Simulation summary

Task: estimate the DFT (PBE) result for a neutral interstitial hydrogen atom (H_i) in fcc copper (supercell of 27 atoms).
Answer: density of electronic states g(E) within roughly 0.4 eV on either side of the Fermi level 0.287 states/eV per atom

Q: What does r2SCAN meta-GGA give for a neutral germanium antisite on the silicon site (Ge_Si) in tetragonal Hf2GeSiTe2 (P-4m2, #115) (supercell of 24 atoms) (remark: doubtful: it relaxed to a cell whose proportions differ from the given one's by over 8%)?
A: The density of electronic states g(E) within roughly 0.4 eV on either side of the Fermi level is 0.214 states/eV per atom.

Task: estimate the HSE06@PBE result for the (100) surface plane of tetragonal hafnium oxide (HfO2) (P4_2/nmc, #137) (5.3 Å thick film).
Answer: ionization potential 5.8 eV

Q: What does DFT (PBEsol) give for a neutral missing carbon atom (v_C) (site 3 of 4) in monoclinic TaNb2C3 (P2/m, #10) (supercell of 24 atoms)?
A: The density of electronic states g(E) within roughly 0.4 eV on either side of the Fermi level is 0.354 states/eV per atom.

Task: estimate the r2SCAN+D3(BJ) result for a 2D sheet of hexagonal InGaSSe (P6_3mc, #186) (2-layer slab) (remark: doubtful).
Answer: ionization potential 5.5 eV

Task: estimate the WC result for monoclinic FePt2Ag (C2/m, #12).
Answer: net spin moment 1.0 μB/atom

Q: What does DFT (PBE) give for a neutral missing aluminum atom (v_Al) (site 3 of 5) in orthorhombic TiCuAl4 (Cmmm, #65) (relative to the pure elements, supercell of 24 atoms)?
A: The energy of formation is 0.6 eV.

Q: What does DFT-LDA give for tin incorporated on the aluminum sublattice (Sn_Al) (site 3 of 4) in monoclinic Al2AsN (Cm, #8) (1 out of 16)?
A: The density of electronic states g(E) within roughly 0.4 eV on either side of the Fermi level is 0.106 states/eV per atom.

Q: What does DFT (PBEsol) give for a neutral missing tantalum atom (v_Ta) (site 1 of 3) in trigonal TaNbC2 (P3, #143) (relative to the pure elements, supercell of 36 atoms)?
A: The energy of formation is 6.7 eV.

Task: estimate the HSE06@PBE result for the (0001) surface plane of quartz (silica) (P3_221, #154) (7.3 Å thick film).
Answer: E_vac − E_CBM 4.2 eV
When SiO2 (amorphous) is measured, the electron affinity is 0.9 eV (298 K).

Q: What does DFT (PBEsol) give for monoclinic RuCoSi2 (P2_1, #4)?
A: The unit cell dimension a is 4.569 Å, the cell parameter along the b axis is 4.571 Å, the c-axis length is 4.576 Å, the ρ is 7.513 g/cc, the avg. NN distance rNN is 2.330 Å and the lattice angle β of the conventional cell is 90.20 deg.

Q: What does DFT (PBE) give for the (001) surface of rutile GeO2 (P42/mnm) (4.3 Å film) (remark: doubtful: it includes the strain energy of another functional's geometry)?
A: The specific surface energy is 2.1 J/m².